Calculations on CsRbPdSe<sub>2</sub> (Imm2, #44) with TM yield a harmonic mean of the directional hole effective masses of 1.280 m_0. Calculations on Cd<sub>2</sub>ZnS<sub>2</sub>Te (Imm2, #44) with Stillinger-Weber (force field) yield a minimum optical phonon frequency ω<sub>min</sub> at the Γ point (imaginary modes negative) of 84.38 cm-1. Calculations on a (010) slab of WAs<sub>2</sub> (Cmc2<sub>1</sub>, #36) (d<sub>slab</sub> = 11.7 Å) with MS-B86bl yield a D(E) averaged from about 0.2 eV below to about 0.2 eV above E<sub>F</sub> of 0.411 states/eV per atom. Calculations on AgAuC<sub>2</sub>N<sub>2</sub>S<sub>2</sub> (Cc, #9) with r2SCAN yield an effective mass of electrons of 0.59 m_0. With HSE06, we obtain for a (100) slab of B11 TiAu (P4/nmm, #129) (d<sub>slab</sub> = 5.0 Å) a calculated bandgap energy of 0.00 eV. With B3LYP, we obtain for a neutral fluorine vacancy (V<sub>F</sub>) in CsInF<sub>3</sub> (R-3, #148) (30-atom simulation cell) a calculated widest gap in the density of states around E<sub>F</sub> of 1.879 eV, a calculated HOMO-LUMO energy gap ΔE<sub>HL</sub> of 1.224 eV, a total magnetization of the cell of 1 μB and a max. atomic spin moment m<sub>s</sub> of 0.158 μB. With r2SCAN, we obtain for Ca<sub>2</sub>Ni (Cmcm, #63) an a-axis length of 4.236 Å, a b lattice parameter of 19.95 Å, a lattice parameter c of 4.024 Å, a ρ of 2.713 g/cm³, an average nearest-neighbor distance ⟨d<sub>NN</sub>⟩ of 2.778 Å and a shortest nearest-neighbor distance of 2.295 Å. With PBEsol, we obtain for Zr2Ni4InGa (P-3m1) a cell volume per atom of 14.9 Å³ per atom.